Calculated properties

Formula; Symmetry; Case; Functional; Remark; Result
Ga4TeSe2S; P3m1; -; MACE-MPA-0+D3(BJ) (machine-learned potential); -; K_0 31 GPa
Ni5Ge2Si3; C2/m; -; PBEsol; -; average DOS within approximately ±0.2 eV of the Fermi level 0.477 states/eV per atom
Pb4S2TeSe; Pm, monoclinic; -; PET-OMAD-S (machine-learned potential); doubtful: it includes the strain energy of another functional's geometry; formation energy -0.4 eV/atom
SnGe3O4; Pm, monoclinic; -; rev-vdW-DF2; -; "density 4.966 g/cm^3; average nearest-neighbor distance 1.959 angstrom; lattice parameter a 4.640 angstrom; b 3.145 angstrom; lattice constant c 9.181 angstrom; β angle of the conventional unit cell 90.70 °"
Ni2CuSn; R3m, rhombohedral; -; SevenNet-0 (machine-learned potential); -; softest optical mode frequency at q = 0 (negative if unstable) -25.65 cm^-1
Pt3Ge2; Cmcm, orthorhombic; uniaxial strain ∥ [010]: +2.4%; PBE; -; average DOS within approximately ±0.2 eV of the Fermi level 0.394 states/eV per atom
MoPdSi2; P2_1, monoclinic; -; PBEsol; -; mean Mo-site bond distance (CN = 13) 2.758 angstrom
platinum dialuminide (PtAl2); Fm-3m, cubic; constrained to the PtIn2 lattice; PBE; -; calculated band-gap energy 0.0 eV
H4NBr; P-43m; -; PBEsol; -; "shear modulus (VRH average) 12.82 GPa; Young's modulus (Voigt–Reuss–Hill average) 32.59 GPa; C11 42.12 GPa; C12 14.49 GPa; C44 12.20 GPa"
La2NCl3; Ibam, orthorhombic; +1% biaxial strain parallel to (001); PBEsol; -; calculated band-gap energy 3.4 eV
GeSn4C; P3m1; -; r2SCAN; -; average DOS within approximately ±0.2 eV of the Fermi level 0.308 states/eV per atom
WSSe; -; two-dimensional (2D) nanosheet, +2.4% in-plane biaxial strain; GFN1-xTB (tight binding); -; softest optical mode frequency at q = 0 (negative if unstable) 206.6 cm^-1